formula; space group; method; ΔE_f [eV/atom]
CuRu2Ti6Zn3; Cmmm; r²SCAN; -0.39